DFT results

an O vacancy with added S near the interface of amorphous HfO2 on amorphous In2O3 (0.0 Å into the amorphous HfO2 from interface 1) was studied in r²SCAN (remark: one site in one model; one charge is only metastable; the glass itself may hold the carrier; the defect moves or rebonds away from this site; includes a wider rearrangement of the stack; an unsure charge correction; its depth differs with its charge; the same calculation in HSE06 missed its lab check), where its transition level above valence band of amorphous In2O3 (+6/+5) equals 1.71 eV and its transition level above valence band of amorphous In2O3 (+5/+4) equals -0.07 eV.